Computed values

formula; symmetry; case; theory; remark; valence band maximum below the vacuum level [eV]; measured
MoTe4Br; P-1; sheet, 2 layers; vdW-DF-cx; -; 4.99; -
ordered W0.5Mo0.5O3; #6; freestanding sheet, 1 layer; SCAN; doubtful; 8.61; -
Rb3Bi; #194; (0001) face, 5.8 Å film; GGA-PBE; -; 2.16; -
CrGaS2Br2; #25; freestanding sheet, 2 layers; rev-vdW-DF2; doubtful; 6.07; -
MgZn3O4; Cm; (010) surface, 4.9 Å film; GGA-PBE; -; 5.83; -
ZrTiSnSe6; -; freestanding sheet; r²SCAN; -; 5.87; -
KScBr4; #65; (010) face, 15.9 Å film; GGA-PBEsol; -; 6.24; -
wurtzite BeSe; P63mc; (11-20) surface, 11.0 Å film; rSCAN; -; 6.39; -
PbSe; -; (110) film, about 9 Å thick, with Ge for the outermost Pb; HSE06@PBE; -; 5.54; -
beta-Ge3N4; P63/m; (0001) surface, 6.2 Å film; GGA-PBEsol; -; 6.28; -
Sn2AsBr; Pmn21; sheet, 2 layers; HSE06@PBE; -; 5.28; -
stishovite (SiO2); P42/mnm; (100) surface, 10.5 Å film; GGA-PBEsol; -; 8.62; SiO2 (amorphous): ionisation energy 9.4 eV
HfTiO4; P21/m; (010) surface, 3.6 Å film; HSE06; -; 8.89; -
zinc-blende ZnSe; #216; (110) face, 8.0 Å film; GGA-PBEsol; -; 5.70; ionisation energy 6.82 eV ((110) face, photothreshold)
Bi2S3; #166; freestanding sheet, 1 layer; LDA; -; 6.57; -
YAlO3; #167; (11-20) face, 5.3 Å film; RPBE; -; 6.01; -
BAs; #194; freestanding sheet, 3 layers; LDA; -; 5.08; -
rutile-type ZrO2; #136; (001) face, 4.8 Å film; GGA-PBEsol; -; 4.70; -
MnBi2Se2Te2; #160; freestanding sheet, 1 layer; vdW-DF; doubtful; 4.58; -
GeSi5; Imm2; (100) surface, 7.8 Å film, hydrogen-capped; HSE06; -; 5.15; -
chalcopyrite CuInS2; #122; (110) face, 3.9 Å film; GGA-PBEsol; -; 5.46; CuInS2 (I-42d): ionisation energy 5.05 eV
TaNbO5; Pmn21; (100) surface, 5.8 Å film; revTPSS; -; 6.13; -
GaAlO3; #148; (0001) face, 13.4 Å film; WC; -; 6.58; -
Pt3SSe5; P31m; sheet, 2 layers; PBE+D3(BJ); doubtful; 5.04; -
GaTeCl; #58; freestanding sheet, 2 layers; r2SCAN+D3(BJ)-ATM; -; 6.82; -
SnSSe; P63mc; sheet, 1 layer; PBE+D3(BJ); doubtful; 6.30; -
CuAlTe2; #122; (110) face, 4.2 Å film; HSE06; -; 5.97; -
beta-Y2Si2O7; C2/m; (110) surface, 16.3 Å film; HSE06@PBE; -; 7.64; -
ZnSnBi2; #160; (11-20) face, 4.7 Å film; GGA-PBE; -; 4.42; -
3R-MoSSe; #160; freestanding sheet, 1 layer; LDA; doubtful; 6.29; -
CuGaSTe; R3m; (11-20) surface, 7.9 Å film; AM05; -; 4.69; -
ordered Sn0.5Ge0.5O2; #14; (001) face, 7.4 Å film; HSE06; -; 8.49; -